DFT results

We ran r2SCAN on GaGeY [P-6m2, #187] and found that its V/N is 20.5 Å³/atom.

When GaN₃Ti₄ [P6₃/mmc, #194] is calculated with r2SCAN, the magnetic moment per atom is 0.00 μB per atom.

When AgLuTe2 [P-4n2] is calculated with HSE06, the theoretical lowest direct bandgap is 0.94 eV.

When zinc blende ClCu [F-43m, #216] is calculated with HSE06, the theoretical Eg is 2.44 eV. Experiment gives it a band gap of 3.4 eV (direct).